optB86b-vdW gives full-Heusler Co2ScSn a lowest Γ-point phonon frequency excluding acoustic modes (imaginary reported as negative) of 182.4 cm^-1. PET-OMAD-S+D3(BJ) (machine-learned potential) gives CsSnCl3 (Pnma) a θ_D from elastic constants of 170.2 K. PBEsol+DMFT predicts that ZrScRu2Co4C2 (I4/mmm) has a long-time d-shell moment in the paramagnet (maximum over sites) of 0.275 μ_B, a highest instantaneous on-site magnetic moment of the d electrons of 1.490 μ_B and a quasiparticle mass enhancement factor m*/m_b of 1.578. PET-OMAD-S (machine-learned potential) gives GeSiSn2 (P3m1, no. 156) ((11-20) biaxial strain, ε_∥ = +1.5%, ε_⊥ = 0) a ΔE vs. the undeformed cell of 4.515 meV/atom and an average of the two in-plane principal stresses (tension taken as positive) of 1.700 GPa. DFT (r2SCAN) predicts that Mg4ZnS3Se2 (Cm) has a V/N of 23.4 A^3/atom. r²SCAN-L predicts that TaTi (P4/mmm, no. 123) has a V/N of 17.5 A^3/atom. DFT (PBEsol) predicts that Pd5Ti3 (P4/mmm, no. 123) ((001) biaxial strain, ε_∥ = +3%, ε_⊥ = 0) has a DOS near E_F (about ±0.2 eV) of 0.667 states/eV per atom, a ΔE vs. the undeformed cell of 31.46 meV/atom and an average of the two in-plane principal stresses (tension taken as positive) of 10.38 GPa. hybrid DFT (HSE06) gives MgAlGaSnAs4 (I-4) (at 2 GPa) a lowest Γ-point phonon frequency excluding acoustic modes (imaginary reported as negative) of 72.82 cm^-1. optB88-vdW gives Cl6NbRb (R-3, no. 148) (under 8 GPa) a calculated minimum direct band gap of 1.956 eV. SG4 gives cubic BaMoO3 (under uniaxial strain of -3% in the [111] direction) a V/N of 12.7 A^3/atom. hybrid DFT (HSE06) gives PbV5 (Cmmm, no. 65) a formation enthalpy of 0.07 eV atom⁻¹. DFT (PBEsol) gives Ag5Fe4 (I4/mmm, no. 139) an elastic stiffness c13 of 119.9 GPa, an elastic stiffness c33 of 163.1 GPa, an elastic stiffness c44 of 70.23 GPa, a largest single-site spin moment (m_max) of 2.579 μ_B, an isotropic Poisson ratio (VRH) of 0.348 and an isotropic aggregate V_P of 4.441 km s⁻¹.